{"formula": "Cl⁻ production by DEA to gas-phase TiCl3 with TiCl2 as the neutral fragment", "xc": "r2SCAN-D4//ωB97X-D3(BJ)", "remark": "not checked against measurements", "thermochemical threshold energy at 0 K [eV]": 1.13}
{"formula": "gas-phase dissociative electron attachment e⁻ + SnMe2(NH2)2 → SnMe(NH2)2 + CH3⁻", "xc": "ωB97M-V//ωB97X-D3(BJ)", "remark": "not checked against measurements", "thermochemical threshold energy at 0 K [eV]": 2.80}
{"formula": "gas-phase ion-pair formation e⁻ + SnMe → Sn⁺ + CH3⁻ + e⁻", "xc": "B2GP-PLYP-D3(BJ)//ωB97X-D3(BJ)", "remark": "not checked against measurements", "thermochemical threshold energy at 0 K [eV]": 9.32}
{"formula": "gas-phase dissociative ionization e⁻ + InEtCl2 → InCl2 + C2H5⁺ + 2 e⁻", "xc": "PBE0-D3(BJ)//ωB97X-D3(BJ)", "remark": "not checked against measurements", "thermochemical threshold energy at 0 K [eV]": 10.53}
{"formula": "the gas-phase ion-pair formation e⁻ + NiH2 → NiH⁺ + H⁻ + e⁻", "xc": "CCSD(T)//ωB97X-D3(BJ)", "remark": "not checked against measurements; a ground state's spin is unsure", "thermochemical threshold energy at 0 K [eV]": 9.79}
{"formula": "gas-phase reaction e + GeOBr2 → GeOBr + Br⁺ + 2e", "xc": "r2SCAN-D4//ωB97X-D3(BJ)", "remark": "not checked against measurements", "thermochemical threshold energy at 0 K [eV]": 14.53}
{"formula": "O⁻ production by DEA to gas-phase SiOCl2 with SiCl2 as the neutral fragment", "xc": "CCSD(T)//ωB97X-D3(BJ)", "remark": "not checked against measurements", "thermochemical threshold energy at 0 K [eV]": 4.07}
{"formula": "the gas-phase dissociative electron attachment e⁻ + SeHCl → SeCl⁻ + H", "xc": "ωB97M-V//ωB97X-D3(BJ)", "remark": "not checked against measurements", "thermochemical threshold energy at 0 K [eV]": 0.58}
{"formula": "dissociative attachment process e + MoF3Cl3 → F + MoF2Cl3⁻ in the gas phase", "xc": "CCSD(T)//ωB97X-D3(BJ)", "remark": "not checked against measurements; some of this molecule's thresholds have a large triples correction", "thermochemical threshold energy at 0 K [eV]": -0.99}
{"formula": "gas-phase dissociative electron attachment e⁻ + GeMe(SiH3) → Ge(SiH3)⁻ + CH3", "xc": "B2GP-PLYP-D3(BJ)//ωB97X-D3(BJ)", "remark": "not checked against measurements", "thermochemical threshold energy at 0 K [eV]": 1.04}
{"formula": "gas-phase dissociative electron attachment e⁻ + ZrCp(NMe2)2 → Zr(NMe2)2 + Cp⁻", "xc": "r2SCAN-D4//ωB97X-D3(BJ)", "remark": "not checked against measurements; a ground state's spin is unsure", "thermochemical threshold energy at 0 K [eV]": 2.57}
{"formula": "the gas-phase dissociative ionization e⁻ + IrH(PF3)4 → Ir(PF3)4⁺ + H + 2 e⁻", "xc": "r2SCAN-D4//ωB97X-D3(BJ)", "remark": "not checked against measurements", "thermochemical threshold energy at 0 K [eV]": 10.52}